Computed values

When a Bi atom occupying a Cd lattice site in trigonal CdAl2SnO6 [P-3m1] (1/4 substitution) is calculated with r²SCAN (remark: doubtful), the substitution energy is 0.01 eV. We ran WC on an As atom occupying a Ge lattice site (next to 1 Si and 3 Sn) in trigonal SnGe4Si [P3m1] (1/16 substitution) (remark: doubtful: it includes the strain energy of another functional's geometry) and found that its substitution energy is 0.00 eV. We ran MACE-MPA-0+D3(BJ) (machine-learned potential) on a C atom occupying a N lattice site (site 3 of 3) in trigonal Sc3In2AlN6 [P-3m1] (1/18 substitution) and found that its substitution energy is 3.03 eV. We ran HSE06 on Te substituting for Se (site 3 of 4) in Cd2ZnSSe2 [Pm] (1 in 8) and found that its substitution energy is 0.59 eV. When a Hg atom occupying an In lattice site (site 3 of 3) in triclinic In6AlPSb6 [P1] (1/12 substitution) is calculated with LDA (remark: doubtful: it includes the strain energy of another functional's geometry), the substitution energy is 0.69 eV. We ran PET-OMAD-S (machine-learned potential) on Ga substituting for Sn in Mg3Au4Sn [Im-3m] (1 in 4) and found that its substitution energy is -0.26 eV. We ran r2SCAN+D3(BJ) on C substituting for S (site 4 of 4) in Ta2CuS4 [P3m1] (1 in 16) and found that its substitution energy is 4.08 eV. When a S atom occupying an O lattice site (site 2 of 3) in orthorhombic BaO6Cl2 [Fdd2] (1/24 substitution) is calculated with r2SCAN+D3(BJ) (remark: doubtful: the cell isn't fully relaxed), the substitution energy is 2.34 eV. When a Co atom occupying an Ir lattice site in tetragonal LaIrSiP [P4/nmm] (1/8 substitution) is calculated with optB88-vdW (remark: doubtful: it includes the strain energy of another functional's geometry), the substitution energy is 0.92 eV. When Ru substituting for Ta (site 2 of 2) in Ta3N5 [Cmcm] (1 in 18) is calculated with r²SCAN, the substitution energy is 6.04 eV. When a Mg atom occupying an Al lattice site (site 2 of 6) in monoclinic GaAl6NP6 [Cm] (1/18 substitution) is calculated with PBEsol (remark: doubtful), the substitution energy is 1.21 eV. When a Sb atom occupying a Ge lattice site in tetragonal ordered Ge0.125Si0.875 [P-4m2] (1/4 substitution) is calculated with PET-MAD-S 1.6 (machine-learned potential), the substitution energy is 0.72 eV. When Cd substituting for Cu in MgCu2SiS4 [Pmn21] (1 in 8) is calculated with r2SCAN+rVV10+SOC, the substitution energy is 1.72 eV. When a Bi atom occupying a Te lattice site in a sheet of tungsten ditelluride (1/24 substitution) is calculated with HSE06 (remark: doubtful: it includes the strain energy of another functional's geometry), the substitution energy is 1.82 eV. When Sb substituting for Ti in Tl3TiOF5 [P1] (1 in 4) is calculated with SevenNet-0 (machine-learned potential), the substitution energy is 5.84 eV. When a Fe atom occupying a Ru lattice site (next to 4 Al and 4 Ti) in orthorhombic Ti3Ru4Al [Pmmm] (1/16 substitution) is calculated with PBEsol, the substitution energy is 0.71 eV. We ran r2SCAN+D3(BJ)-ATM on a Cu atom occupying a Mg lattice site in chalcopyrite magnesium germanium phosphide (1/10 substitution) and found that its substitution energy is 1.85 eV. When an Al atom occupying a Ge lattice site (site 3 of 3) in orthorhombic ordered Ge0.75Si0.25 [Pmc21] (1/24 substitution) is calculated with r²SCAN, the substitution energy is 0.45 eV. When Bi substituting for Se (next to 1 Mo and 2 V) in MoVSe4 [Pmma] (1 in 16) is calculated with r2SCAN+rVV10, the substitution energy is 1.79 eV. We ran PBEsol on Bi substituting for Ru in 4H-BaRuO3 [P63/mmc] (1 in 8) and found that its substitution energy is 0.95 eV. We ran HSE06 on P substituting for Sn in LiNbO3-type ZnSnO3 [R3c] (1 in 8) and found that its substitution energy is 1.88 eV. We ran AM05 on Co substituting for Fe in FePd3 [P63/mmc] (1 in 6) (remark: doubtful: it includes the strain energy of another functional's geometry) and found that its substitution energy is 0.61 eV. We ran HSE06 on H substituting for O (2-fold site) in In2Ti2O7 [C2/m] (1 in 21) (remark: doubtful: it includes the strain energy of another functional's geometry) and found that its substitution energy is 5.33 eV. We ran PBEsol on Er substituting for Y in A-type Y2O3 [P-3m1] (1 in 12) (remark: doubtful) and found that its substitution energy is 0.66 eV. We ran LDA on an O atom occupying a N lattice site in rhombohedral H4MnAs3NS6 [R3] (1/4 substitution) (remark: doubtful: it includes the strain energy of another functional's geometry) and found that its substitution energy is 0.98 eV. When an Er atom occupying an Ir lattice site in rutile-type iridium oxide (1/8 substitution) is calculated with PET-OMat-S (machine-learned potential), the substitution energy is -6.16 eV. When Sc substituting for Ti in TiAgZn6 [P4/mmm] (1 in 4) is calculated with r2SCAN+SOC (remark: doubtful: it includes the strain energy of another functional's geometry), the substitution energy is -0.38 eV. When a Ge atom occupying a Ga lattice site in hexagonal Hf3Ta2Ga3 [P63/mcm] (1/12 substitution) is calculated with PBEsol, the substitution energy is -0.79 eV. When a Ge atom occupying an O lattice site (5-fold site) in YAP (yttrium orthoaluminate) (1/24 substitution) is calculated with PBEsol, the substitution energy is 12.23 eV. When an In atom occupying a Cd lattice site (site 1 of 5) in monoclinic ordered CdS0.2Te0.8 [Cm] (1/15 substitution) is calculated with PBEsol (remark: doubtful), the substitution energy is 0.73 eV. We ran HSE06 on a Nb atom occupying a Ti lattice site in hexagonal Zr3TiWSi3 [P-6c2] (1/4 substitution) and found that its substitution energy is 0.07 eV. We ran BEEF-vdW on a Ge atom occupying a Si lattice site (site 2 of 2) in tetragonal ZrTiPt2Si2 [P-4m2] (1/8 substitution) and found that its substitution energy is 0.06 eV.